Simulation summary

Compound	System	Functional	Remark	Quadrupole coupling C_Q of ¹⁷O [MHz]
amorphous InGaZnO4 of low density (4.75 g/cm³)	O atom (bonded to 1 In, 1 Ga and 1 Zn at 1.86 to 2.08 Å), defect-free, quenched sample 8	r²SCAN with semicore states	such values missed their lab check; a learned potential made the glass	6.10